Calculated properties

GGA-PBEsol run on Cd2 Hg1 S4 Zn1 (space group P3m1), P3m1 order with 40% unlike pairs finished: average volume per atom = 23.5 Å³ per atom
LDA run on Mo1 Se8 Ta1 Ti2 (space group Pmm2), -2.4% biaxial strain in the (010) plane finished: N(E) within ~0.4 eV of E_F = 0.545 states/eV per atom, strain energy per atom = 15.27 meV/atom, average of the two in-plane principal stresses (tension taken as positive) = -5.160 GPa
rigid-ion Morse (force field) run on MnTiO3-II, +3% biaxial strain in the (0001) plane, other dimensions held finished: strain energy per atom = 24.95 meV/atom, average of the two in-plane principal stresses (tension taken as positive) = 11.51 GPa
PBE+U run on LaMn2O4 (space group C2/c) finished: a = 8.137 Å, unit-cell parameter b = 10.20 Å, c-axis lattice parameter = 6.010 Å, lattice angle β of the conventional cell = 132.0 °
LDA run on Zr3Mo3GaSn (space group R3), +2.25% uniaxial strain along [1-100], other dimensions held finished: N(E) within ~0.2 eV of E_F = 1.062 states/eV per atom, strain energy per atom = 5.319 meV/atom, tension-positive uniaxial stress = 4.745 GPa
PET-OMAD-S+D3(BJ) (machine-learned potential) run on CuAu-ordered InGaSb2 (remark: without LO-TO splitting) finished: highest optical phonon frequency at Γ = 211 cm⁻¹
r²SCAN run on La1 Se4 Ta1 (space group Cmc21), at 1.5 GPa finished: average volume per atom = 25.8 Å³ per atom
r²SCAN run on C7 Mo2 W5 (space group Cm) finished: shortest C–neighbor distance in the first coordination shell = 2.188 Å, maximum first-shell C–neighbour separation r_max = 2.204 Å
LDA run on S3 Se1 W2, two-dimensional (2D) nanosheet (remark: doubtful) finished: ionization potential (IP) = 5.58 eV
PET-MAD-S 1.6 (machine-learned potential) run on Al2AsSb (space group R3m) finished: lowest q = 0 optical phonon frequency ν_opt (minus sign if imaginary) = 61.19 cm⁻¹
PET-OMat-S (machine-learned potential) run on Hg5 S1 Se5 Zn1 (space group Pm) finished: lowest q = 0 optical phonon frequency ν_opt (minus sign if imaginary) = 18.41 cm⁻¹
PET-OMAD-S (machine-learned potential) run on Ti2 W5 (space group Fmmm) finished: G_VRH = 76.14 GPa, Young's modulus E in the Hill approximation = 205.3 GPa, ν_H = 0.348, isotropic aggregate V_P = 4.618 km/s, S-wave velocity of the polycrystalline material = 2.227 km/s, Debye temperature from elastic constants = 297.8 K